Computed values

1. PdPt (P-3m1): r2SCAN D(E) averaged from about 0.2 eV below to about 0.2 eV above EF 1.870 states/eV per atom, mean carrier speed at the Fermi energy 3.021 10⁵ m/s
2. M-type LuTaO4 (C2/c), at 5 GPa: PBE theoretical band-gap energy 4.00 eV